At the HSE06 on r2SCAN+rVV10 geometries level, the ML GaSe/ML In2Te3 vdW heterostructure (In2Te3 in the polar α-In2Se3 phase) (2×2 on √3×√3 cells at 30° twist, polar layer strained to fit, change on reversing P from away from GaSe to toward it) (remark: not checked against measurements) shows a shift of the GaSe conduction band minimum relative to that of the polar layer of -0.914 eV and a Δ[⟨φ⟩(GaSe atoms) − ⟨φ⟩(polar-layer atoms)] of 0.978 V.